Cd4STe3 [R3m, rhombohedral] by HSE06 => calculated minimum direct band gap 1.057 eV
BrCl4IRb2S [I4mm, tetragonal] by PBEsol (remark: doubtful) => hole effective mass (harmonic mean over directions) 1.107 m0